compound, symmetry, system, method, remark, bulk modulus [GPa], measured
fcc iron, -, -, PET-OMat-S (machine-learned potential), not the ground state, 106, "bulk modulus 127 GPa (fcc, zero-pressure term of linear pressure fit, synchrotron X-ray diffraction)"
NbNi3, Pm-3m, at 7.5 GPa, GGA-PBEsol, -, 262, -